Calculated properties

1. interstitial O at the Σ3 (112)[1-10] symmetric tilt grain boundary in L12 Al3Sc, solute coverage of one atom per 1.64 nm²: r²SCAN (remark: not checked against measurements; the host has moments that may be an artifact; the cut leaves faces that lie above the crystal's plain ones) Rice-Wang strengthening energy per solute atom (positive = strengthening, negative = embrittling), solute in its most stable site on either fracture surface -0.38 eV, change in work of separation per area, solute in the most favourable surface site on either side of the fracture -0.04 J m⁻², surface binding energy of the solute with respect to an interstitial site in bulk Al3Sc, most stable site on either fracture surface, negative for binding -1.59 eV
2. In at the Σ9 symmetric tilt boundary with GB plane (221) and tilt axis [1-10] in bcc Mo, solute coverage of one atom per 0.89 nm²: PBEsol (remark: only its sign in r2SCAN was checked against measurements) Rice-Wang strengthening energy per solute atom (positive = strengthening, negative = embrittling), solute in its most stable site on either fracture surface -1.46 eV
3. C at the coincidence-site interface formed by Ru(0001) and WC-structure TaN(0001) with Ta termination, areal solute density 1/1.01 nm⁻², commensurate 16:13 surface cells, θ = 13.9°, ε(TaN) = 2.2%, 2.2%: RPBE (remark: the same calculation in r2SCAN missed its lab check; an idealized interface, with no sites tried inside the TaN; the conductor would break within itself first) solute-induced change in the work of separation per solute atom in the Rice-Wang model, solute on the Ru side after fracture (negative = embrittling) 0.54 eV
4. Cl substitution for Sc at the coincidence-lattice interface between Al3Sc(111) and O-terminated α-quartz SiO2(0001), areal solute density 1/0.87 nm⁻², commensurate 3:4 surface cells, θ = 30°, ε(SiO2) = 1.7%, 1.7%: PBEsol (remark: the same calculation in r2SCAN missed its lab check; an idealized interface, with no sites tried inside the SiO2; the partner has distorted; a lower structure may exist; the conductor would break within itself first; the fracture surfaces are metastable; the bare oxygen-rich face may have a lower form) free-surface minus interface segregation energy per solute atom (Rice-Wang, negative = embrittling), with the solute on the Al3Sc fracture surface -1.05 eV
5. S on the W site at the coincidence interface between tetragonal WSi2(110) and Ti-terminated TiN(111), areal solute density 1/0.71 nm⁻², commensurate 4:9 surface cells, θ = 0.2°, ε(TiN) = 1.2%, 0.4%: RPBE (remark: the same calculation in r2SCAN missed its lab check; an idealized interface, with no sites tried inside the TiN; the conductor would break within itself first) free-surface minus interface segregation energy per solute atom (Rice-Wang, negative = embrittling), with the solute on the WSi2 fracture surface -3.10 eV
6. O solute at the fcc Rh Σ5 (001) twist grain boundary, solute coverage of one atom per 0.72 nm²: PBEsol (remark: only its sign in r2SCAN was checked against measurements) Rice-Wang strengthening energy per solute atom (positive = strengthening, negative = embrittling), solute in its most stable site on either fracture surface -2.42 eV
7. palladium at the coincidence-lattice interface of copper (111) with the tantalum-terminated (0001) face of WC-type TaN, areal solute density 1/0.66 nm⁻², commensurate 4:3 surface cells, θ = 30°, ε(TaN) = -0.6%, -0.6%: PBEsol (remark: the same calculation in r2SCAN missed its lab check; an idealized interface, with no sites tried inside the TaN; the conductor would break within itself first) free-surface minus interface segregation energy per solute atom (Rice-Wang, negative = embrittling), with the solute on the TaN fracture surface -0.39 eV
8. Mo at the Σ9 (114)[1-10] symmetric tilt grain boundary in bcc W, one solute atom per 0.85 nm²: RPBE (remark: only its sign in r2SCAN was checked against measurements) Rice-Wang strengthening energy per solute atom (positive = strengthening, negative = embrittling), solute in its most stable site on either fracture surface -0.30 eV
9. Mn dopant at the coincidence-site-lattice interface between Cu(111) and two stacked graphene sheets, 1 solute per 0.66 nm², 12:13 surface-cell coincidence, twist 16.1°, graphene strain -1.5% and -1.5%: RPBE+D4 (remark: the same calculation in r2SCAN missed its lab check; an idealized interface, with no sites tried inside the graphene) solute-induced change in the work of separation per solute atom in the Rice-Wang model, solute on the Cu side after fracture (negative = embrittling) -0.07 eV
10. B20 CoSi(001)/TiN(111) CSL heterointerface (Ti-terminated TiN) with interstitial F, areal solute density 1/1.15 nm⁻², commensurate 6:15 surface cells, θ = 0°, ε(TiN) = 1.5%, -2.4%: PBEsol (remark: the same calculation in r2SCAN missed its lab check; an idealized interface, with no sites tried inside the TiN; the interface was relaxed in a higher electronic state; the conductor would break within itself first) free-surface minus interface segregation energy per solute atom (Rice-Wang, negative = embrittling), with the solute on the TiN fracture surface -3.20 eV
11. Co at the Ir(111)‖3C-SiC(111) coincidence interface, SiC being Si-terminated, areal solute density 1/0.77 nm⁻², commensurate 4:3 surface cells, θ = 30°, ε(SiC) = 1.9%, 1.9%: PBEsol (remark: the same calculation in r2SCAN missed its lab check; an idealized interface, with no sites tried inside the SiC; the conductor would break within itself first; includes a transfer of charge that parted faces wouldn't have) free-surface minus interface segregation energy per solute atom (Rice-Wang, negative = embrittling), with the solute on the SiC fracture surface 0.33 eV
12. interstitial B at the Σ5 (310)[001] symmetric tilt grain boundary in fluorite NiSi2, solute coverage of one atom per 0.92 nm²: r²SCAN (remark: not checked against measurements; the fracture surfaces are metastable; the cut leaves faces that lie above the crystal's plain ones) Rice-Wang strengthening energy per solute atom (positive = strengthening, negative = embrittling), solute in its most stable site on either fracture surface -0.07 eV, change in work of separation per area, solute in the most favourable surface site on either side of the fracture -0.01 J m⁻², surface binding energy of the solute with respect to an interstitial site in bulk NiSi2, most stable site on either fracture surface, negative for binding -3.54 eV
13. zinc at the (20-21)[1-210] symmetric tilt grain boundary in hcp ruthenium, solute coverage of one atom per 0.72 nm²: PBEsol (remark: only its sign in r2SCAN was checked against measurements) free-surface minus interface segregation energy per solute atom (Rice-Wang, negative = embrittling), with the solute at its as-cleaved surface site -0.84 eV
14. W at the fcc Cu Σ5 (210)[001] symmetric tilt GB, solute coverage of one atom per 0.86 nm²: PBEsol (remark: only its sign in r2SCAN was checked against measurements) Rice-Wang strengthening energy per solute atom (positive = strengthening, negative = embrittling), solute in its most stable site on either fracture surface -0.10 eV
15. Cl on the Mo site at the coincidence interface between tetragonal MoSi2(110) and Ti-terminated TiN(111), areal solute density 1/0.71 nm⁻², commensurate 4:9 surface cells, θ = 0.1°, ε(TiN) = 0.9%, 0.6%: r²SCAN (remark: this method missed its lab check; an idealized interface, with no sites tried inside the TiN; the conductor would break within itself first) free-surface minus interface segregation energy per solute atom (Rice-Wang, negative = embrittling), with the solute on the MoSi2 fracture surface -3.53 eV, change in interfacial work of separation ΔW_sep per area, solute on the MoSi2 side after fracture -0.80 J m⁻²
16. O at the coincidence interface between Ru(0001) and β-Si3N4(0001), areal solute density 1/1.58 nm⁻², commensurate 25:3 surface cells, θ = 30°, ε(Si3N4) = 2.6%, 2.6%: RPBE (remark: the same calculation in r2SCAN missed its lab check; an idealized interface, with no sites tried inside the Si3N4; includes a transfer of charge that parted faces wouldn't have) free-surface minus interface segregation energy per solute atom (Rice-Wang, negative = embrittling), with the solute on the Si3N4 fracture surface 1.02 eV